DFT results

AlIn2Sc5 (100) (I4/mmm, No. 139), slab thickness = 11.1 Å
functional: HISS
theoretical bandgap: 0.00 eV

ordered Zn0.75Cd0.25S0.25Se0.5Te0.25 (Ima2, No. 46)
functional: B3LYP
theoretical bandgap: 1.75 eV